Simulation summary

Formula	Space group	Case	Functional	Result
Ti9SnO20	C2/m	-	G0W0 with spin-orbit coupling	calculated E_gap 3.48 eV
ordered MgSe₀.₈S₀.₂	No. 36	wavelength: 355, thickness: 2000, diameter: 80, bias: 5, gap: HSE06, bands: semilocal	AMSET (on r2SCAN's bands)	electron mobility (μ_e) in the PD 166.4 cm2/V·s; μ_p in the photodiode 9.2 cm2/V·s
Ni4Ga3Si	R3	-	r²SCAN	volumetric mass density 8.22 g/cm3; decomposition energy ΔE_d (compound minus competing phases) 36 meV/atom; cohesive energy 4.40 eV atom⁻¹; DOS at E_F 0.24 per eV per atom
lithium calcium orthosilicate (Li₂CaSiO₄)	No. 121	-	r²SCAN	volumetric mass density 2.97 g/cm3; decomposition energy ΔE_d (compound minus competing phases) -19 meV/atom; cohesive energy 5.57 eV atom⁻¹
HoY7O12	I212121	-	r²SCAN	volumetric mass density 5.46 g/cm3; decomposition energy ΔE_d (compound minus competing phases) 0 meV/atom
iron oxide (Fe₁₄O₁₅)	No. 2	-	r2SCAN+U	modulus of rigidity (G) 68 GPa; Young's modulus (Y) 179 GPa
Dy-Fe-Al compound Dy₂Fe₁₄Al₃	No. 160	-	r²SCAN	incompressibility 120 GPa
Pb2Mn2CrO9	P-1	-	r2SCAN+U	calculated E_gap 1.75 eV
niobium antimonide (Nb₅Sb₄)	No. 87	-	Ziman's formula (on r2SCAN's electron-phonon coupling, with PBEsol's spin-orbit correction)	d ln ρ_e-ph/dT at room temperature (r2SCAN, SOC-corrected where applicable) 0.363 % per K
SrPdIn2	Cmcm	(010) surface	r²SCAN	E_vac − E_F 2.62 eV
zirconium bismuth telluride (Zr₃BiTe)	No. 129	-	r2SCAN+rVV10	volumetric mass density 7.94 g/cm3; decomposition energy ΔE_d (compound minus competing phases) 142 meV/atom; cohesive energy 5.15 eV atom⁻¹; DOS at E_F 0.64 per eV per atom
La₄GeTe₃(001) surface	No. 139	-	r²SCAN	γ_surf 0.53 J m-2
Li-Ba-Ag-Bi compound LiBa₂Ag₃Bi₄	No. 99	-	r²SCAN	incompressibility 42 GPa
silver vanadium oxide (AgV₂O₆)	No. 2	-	r²SCAN	calculated E_gap 0.36 eV
Ba-Pt-Sn compound BaPtSn₂	No. 63	-	r²SCAN	formation energy from the elements -0.82 eV atom⁻¹
Ta-Fe-Ga compound Ta₄FeGa	No. 124	(100) face	r²SCAN	E_vac − E_F 4.22 eV
sodium chromium oxide (NaCrO₂)	No. 194	-	r2SCAN+U	calculated E_gap 3.43 eV
yttrium zinc germanide (YZnGe)	No. 194	(10-14) face	r²SCAN	E_vac − E_F 3.95 eV
Pd7Se2	P21/c	-	r²SCAN	volumetric mass density 10.53 g/cm3; decomposition energy ΔE_d (compound minus competing phases) 17 meV/atom; cohesive energy 3.92 eV atom⁻¹; DOS at E_F 0.48 per eV per atom
lanthanum magnesium nickel oxide (La₂MgNiO₆)	No. 148	-	AMSET without the carriers' screening of phonons (r2SCAN's bands fitted to HSE06's, with spin-orbit coupling)	polar optical phonon (POP) fraction of intrinsic hole scattering at 600 K 99 %; thermoelectric power factor (PF) anisotropy ratio, best/worst axis, with hole doping optimized for the best axis (AMSET, T = 600 K) 1.5; AMSET best-axis power factor S²σ at optimal hole doping at 600 K 5.6 μW/(cm K²); p-type conductivity at p = 10¹⁹ cm⁻³ and 600 K (AMSET) 2 S/cm; μ_h (p = 10¹⁹ cm⁻³, 600 K, AMSET) 1 cm2/V·s
barium magnesium germanide (BaMg₂Ge₂)	No. 139	-	r²SCAN	formation energy from the elements -0.56 eV atom⁻¹
zirconium titanium arsenide (ZrTi₃As₄)	No. 156	-	r2SCAN with the coupling to phonons	Sommerfeld constant from r2SCAN with any spin-orbit coupling correction included 10.32 mJ/(mol K²)
gamma-manganese monoselenide	-	-	Boltzmann equation in r2SCAN	relative coherence contribution to the lattice thermal conductivity at room temperature (r2SCAN) 0.67 %; r2SCAN average phonon linewidth-to-frequency ratio at room temperature 1.6 %
inverse trirutile Cr₂WO₆	-	temperature: 900	r2SCAN+U	Γ_4ph/Γ_total of heat-carrying phonons at 900 K (r2SCAN+U, BTE) 8.5 %; r2SCAN+U BTE phonon MFP at 50% thermal conductivity accumulation at 900 K 36.4 nm
LaNb2Ge2	I4/mmm	-	r²SCAN	volumetric mass density 7.47 g/cm3; decomposition energy ΔE_d (compound minus competing phases) 23 meV/atom; cohesive energy 5.59 eV atom⁻¹; DOS at E_F 0.32 per eV per atom
Zn₂NiSeO₆	No. 146	-	r2SCAN+U	incompressibility 180 GPa
manganese vanadium oxide (MnVO₄)	No. 74	-	r²SCAN	frequency of the highest optical mode at q = 0 neglecting LO–TO splitting 860 cm^-1
three-layer Aurivillius La₂Bi₂Ti₃O₁₂	-	-	r2SCAN+rVV10	formation energy from the elements -3.06 eV atom⁻¹
Th₂N₂Se	No. 164	temperature: 300	HSE	phonon thermal conductivity in the direction of highest conductivity at room temperature from HSE06 Boltzmann transport calculations 19.83 W m-1 K-1; mean lattice contribution to the thermal conductivity at room temperature with all elements monoisotopic (Boltzmann equation, HSE06) 16.24 W m-1 K-1; proportion of heat-carrying phonon scattering due to 4-phonon interactions at room temperature (Peierls-Boltzmann equation, HSE06 hybrid functional) 6.0 %; phonon mean free path at 50% cumulative lattice thermal conductivity at room temperature (BTE, HSE06) 60.3 nm; lattice contribution to the a-axis thermal conductivity at room temperature (HSE06 + BTE) 19.83 W m-1 K-1; κ_lat along the b axis at room temperature from the phonon Boltzmann equation in HSE06 19.83 W m-1 K-1
zirconium tantalum oxide (ZrTaO₄)	No. 14	-	r2SCAN+rVV10	volume per atom 12.3 A^3/atom
Ti₄Al₂CO	No. 164	-	r²SCAN	line resistivity at 8 nm linewidth and 300 K (square cross-section, r2SCAN with any spin-orbit coupling correction) 42.0 micro-ohm cm; electron Drude lifetime τ_D at room temperature from r2SCAN, with spin–orbit correction if any 16.7 fs; phonon-limited resistivity at 77 K from the Ziman formula (r2SCAN, including any spin-orbit correction) 2.95 micro-ohm cm; ħω_p (r2SCAN, incl. any SOC correction) 2.81 eV; d ln ρ_e-ph/dT at room temperature (r2SCAN, SOC-corrected where applicable) 0.424 % per K; ratio of worst-direction to best-direction resistivity in r2SCAN, after any SOC correction 5.17
double perovskite strontium copper tellurate	-	-	r2SCAN+U	calculated Kane energy at the minimum direct band gap 0.00 eV; calculated blueshift of the optical absorption onset from the electronic band gap 0.20 eV; Δn at 589 nm 0.183; n at 589 nm 2.27